Calculated properties

Formula & Symmetry & Case & Theory & Result \\
\hline
TaNbMoCr & F$\bar{4}$3m, #216 & substitutional silver on the molybdenum site, sublattice concentration 1/8 & HSE06 & density of electronic states g(E) within roughly 0.4 eV on either side of the Fermi level 0.700 states/eV per atom \\
MnCo2Sn & Fm-3m & Na substituting for Sn, 1 in 8 & PBEsol & density of electronic states g(E) within roughly 0.4 eV on either side of the Fermi level 0.591 states/eV per atom; spin polarization P close to the Fermi level 43.01 %; cell spin magnetic moment 37.48 Bohr magnetons; highest spin magnetic moment among all atomic sites 3.051 Bohr magnetons \\
Au$_{5}$SiSb & P4/mmm, #123 & neutral antimony vacancy defect, 28 atoms/cell & PBEsol & density of electronic states g(E) within roughly 0.4 eV on either side of the Fermi level 0.308 states/eV per atom \\
Ir$_{2}$Ni$_{3}$Cu$_{3}$Al$_{8}$ & P4mm, #99 & - & optB88-vdW & density of electronic states g(E) within roughly 0.4 eV on either side of the Fermi level 0.335 states/eV per atom \\
V$_{8}$Rh & I4/mmm, #139 & substitutional titanium on the vanadium site (next to 8 V), sublattice concentration 1/24 & r2SCAN & density of electronic states g(E) within roughly 0.4 eV on either side of the Fermi level 1.128 states/eV per atom \\
Cu$_{4}$AgPd$_{2}$In$_{3}$Sn$_{2}$ & Cm, #8 & - & HSE06 & density of electronic states g(E) within roughly 0.4 eV on either side of the Fermi level 0.306 states/eV per atom \\
super-Cmcm InSb & - & substitutional ruthenium on the indium site (site 1 of 2), sublattice concentration 1/12 & HSE06 & density of electronic states g(E) within roughly 0.4 eV on either side of the Fermi level 0.370 states/eV per atom \\
shandite-type Ni$_{3}$In$_{2}$Se$_{2}$ & - & substitutional tellurium on the selenium site, sublattice concentration 1/8 & PBEsol & density of electronic states g(E) within roughly 0.4 eV on either side of the Fermi level 0.506 states/eV per atom \\
FeSc$_{2}$Si$_{2}$ & Immm, #71 & - & HISS & density of electronic states g(E) within roughly 0.4 eV on either side of the Fermi level 0.238 states/eV per atom \\
W$_{3}$Al$_{4}$ & I4/mmm, #139 & - & PBEsol & density of electronic states g(E) within roughly 0.4 eV on either side of the Fermi level 0.646 states/eV per atom \\
AlGaPAs & I$\bar{4}$m2, #119 & - & WC & density of electronic states g(E) within roughly 0.4 eV on either side of the Fermi level 0.443 states/eV per atom \\
ZrNi2Ge3 & I4/mmm & Si substituting for Ge (7-fold site), 1 in 12 & LDA & density of electronic states g(E) within roughly 0.4 eV on either side of the Fermi level 0.414 states/eV per atom \\
LaPt$_{2}$ZnSi & P4/nmm, #129 & neutral carbon interstitial, 30 atoms/cell & r2SCAN & density of electronic states g(E) within roughly 0.4 eV on either side of the Fermi level 0.518 states/eV per atom \\
Pt$_{3}$Al & P4/mbm, #127 & substitutional gold on the aluminum site, sublattice concentration 1/8 & SG4 & density of electronic states g(E) within roughly 0.4 eV on either side of the Fermi level 0.670 states/eV per atom \\
TaWSSe3 & P-3m1 & P substituting for Se (site 2 of 3), 1 in 18 & optB88-vdW & density of electronic states g(E) within roughly 0.4 eV on either side of the Fermi level 0.339 states/eV per atom \\
Ba$_{2}$Pt$_{3}$PdGa$_{4}$ & C222, #21 & neutral gallium vacancy defect (site 2 of 3), 30 atoms/cell & PBEsol & density of electronic states g(E) within roughly 0.4 eV on either side of the Fermi level 0.511 states/eV per atom \\